Simulation summary

DD-RSH-CAM predicts that a Ti-on-La substitution (Ti(La)) in rhombohedral LaAlO3 (R-3c) (remark: less sure for a partly filled d or f shell; r2SCAN misplaces the host's 4f levels; the host's gap may be too wide; this method missed its lab check) has a charge-state transition level (+/0) referenced to the VBM of 2.95 eV, a charge-state transition level (+/0) under the CBM of 3.47 eV, a charge-state transition level (0/-) referenced to the VBM of 4.61 eV and a charge-state transition level (0/-) under the CBM of 1.81 eV.
G0W0 from r²SCAN + r²SCAN relaxation energies gives a Ce-on-Ga substitution (Ce(Ga)) in Al3 Ga1 P4 (P-43m) (an ordered alloy) (remark: less sure for a partly filled d or f shell; a doubtful quasiparticle; not converged with the cell's size; not checked against measurements) a charge-state transition level (+/0) referenced to the VBM of 0.69 eV.